DFT results

Crystal & Symmetry & Method & Result & experiment \\
\hline
CaNH & Pnma & r2SCAN & static permittivity 26 & - \\
Ba$_3$Mg$_4$Cd$_2$As$_6$ (barium magnesium cadmium arsenide) & P31m, trigonal & r2SCAN & energy of formation -1.0 eV per atom & - \\
As$_2$Ge$_2$S$_2$Zn & P$\bar{3}$m1, trigonal & r2SCAN+rVV10 & density 4.62 g/cm³; energy above competing phases 73 meV/atom; cohesive energy 3.48 eV/atom & - \\
BaAl$_2$Se$_4$ (barium aluminum selenide) & P4/nbm, tetragonal & r2SCAN+rVV10 & energy of formation -1.5 eV per atom & - \\
SrNiSn3 & I4mm & r2SCAN & share of sunlight that a flat surface absorbs 39 %; plasmonic quality −ε1/ε2 at 532 nm 0.40; reflectance at 532 nm 61 %; transmittance of daylight through a film 10 nm thick 19 %; contrast of the reflectance between polarisations at 532 nm 11 points & - \\
O$_{13}$TeTl$_2$V$_4$ & P1, triclinic & r2SCAN & volume 16 Å³ per atom & - \\
sodium zinc orthosilicate & Pc, monoclinic & r2SCAN+rVV10 & density 3.43 g/cm³; energy above competing phases -18 meV/atom; cohesive energy 4.89 eV/atom & density 3.4 g/cm³ (single crystal) \\
CdAs & Pbca & r2SCAN+rVV10, averaged at 300 K & mean hole mass 0.35 mₑ & - \\
SrLu$_2$Al$_2$O$_7$ (strontium lutetium aluminum oxide) & Ima2, orthorhombic & r2SCAN, of the electrons alone, at long wavelengths & refractive index 1.779; birefringence 0.012 & - \\
Cl$_4$O$_2$RbTa$_2$ & Pmm2, orthorhombic & r2SCAN+rVV10 & net moment 0.0 μB per atom & - \\
SrNi$_2$As$_2$ (strontium nickel arsenide) & I4/mmm, tetragonal & PBEsol & energy of formation -0.7 eV per atom & - \\
B$_2$F$_2$O$_7$P$_2$ & C2, monoclinic & HSE06 & computed least direct gap 8.66 eV & - \\
Cl$_2$HfO$_5$ & C2/m, monoclinic & r2SCAN & density 3.44 g/cm³; energy above competing phases 360 meV/atom; cohesive energy 4.00 eV/atom & - \\
RaOs$_2$B$_2$ (radium osmium boride) & I4/mmm, tetragonal & r2SCAN+rVV10 & share of sunlight that a flat surface absorbs 63 %; plasmonic quality −ε1/ε2 at 633 nm 0.00; reflectance at 633 nm 34 %; transmittance of daylight through a film 10 nm thick 43 %; contrast of the reflectance between polarisations at 633 nm 6 points; ratio of the second-greatest to the greatest of the three principal plasma energies 1 & - \\
EuRu4P12 & Im-3 & r2SCAN & volume 15 Å³ per atom & - \\
LiMgHg5 & P4/mmm & PBEsol & density 11.19 g/cm³; states at Fermi level 0.32 per eV per atom & - \\